Calculated properties

CsBrF6 (R-3), (11-20) surface, 4.0 Å film / PBE+D3 / IP 8.11 eV
CdHgSSe (11-20) surface (R3m), 4.2 Å thick film / LDA / IP 5.81 eV